| compound | space group | system | method | remark | result |
|---|---|---|---|---|---|
| hexagonal cobalt | P6$_{3}$/mmc | freestanding 1.39 nm (0001) film, 7 ML thick | r2SCAN on rescaled PBEsol geometries | this method missed its lab check on elements' work functions | work function 4.93 eV |
| cubic iridium | Fm$\bar{3}$m | freestanding 1.33 nm (111) film, 6 ML thick | RPBE on rescaled r2SCAN geometries | this method missed its lab check on elements' work functions | work function 5.34 eV |
| PF$_{3}$/Pt(111) | - | in-plane cell area 1.29 nm² | rev-vdW-DF2 | - | work function (3.1 per nm²) 5.37 eV; mean Bader charge per adsorbate (3.1 per nm²) 0.26 e; work function (3.9 per nm²) 5.57 eV; mean Bader charge per adsorbate (3.9 per nm²) 0.23 e; work function (4.7 per nm²) 6.01 eV; mean Bader charge per adsorbate (4.7 per nm²) 0.20 e |
| one Cs atom on free-standing monolayer 1H-TaS2 with two S vacancies, one in each face and as close as they can be | - | where it lands, in a periodic sheet of 46 atoms | rev-vdW-DF2 | - | work function (on the atom's side) 4.56 eV |